Simulation summary

Compound	Space group	Method	Result
trigonal ordered Rb₀.₅K₂.₅As	No. 156	r2SCAN+rVV10	basal-plane hole effective mass 4.3 mₑ; hole mass parallel to the c-axis 4.1 mₑ
orthorhombic Mg₂Ir₂Si	No. 71	DFT (r2SCAN)	B0 138 GPa
hexagonal Y₂Cu₂SnSi	No. 187	DFT (r2SCAN)	PDOS(EF) of yttrium 4d orbitals per eV per atom of Y 0.66; PDOS(EF) of copper 3d orbitals per eV per atom of Cu 0.082; PDOS(EF) of tin 5s orbitals per eV per atom of Sn 0.007; PDOS(EF) of tin 5p orbitals per eV per atom of Sn 0.19; PDOS(EF) of silicon 3p orbitals per eV per atom of Si 0.14
monoclinic Ba₂Ag₂Se₃	No. 12	r2SCAN+rVV10	cell volume per atom 28.0 Å³/atom
Fe4Ni3Si	Immm	DFT (r2SCAN)	site-resolved magnetic moment (Si) -0.05 μB
monoclinic NaZnPuO₅	No. 15	DFT (r2SCAN)	ΔHf -2.10 eV per atom
monoclinic C₄H₁₆In₂N₂S₇Sb₂	No. 15	r2SCAN+rVV10	electron mass 15° off the c-axis 1.1 mₑ; effective electron mass in the b direction 1.9 mₑ; electron effective mass m* along a direction tilted 15° from the reciprocal axis a* 3.6 mₑ
RbKAuAs	Ama2	r2SCAN+rVV10 shifted to the HSE06 gap	theoretical absorption onset relative to the band gap 0.53 eV; photon energy at which the direct absorption coefficient reaches 10 μm⁻¹ 2.38 eV; direct optical absorption coefficient α at λ = 589 nm 0.89 per μm; ideal solar cell efficiency for a 0.5 μm thick absorber with direct absorption only 20.6 %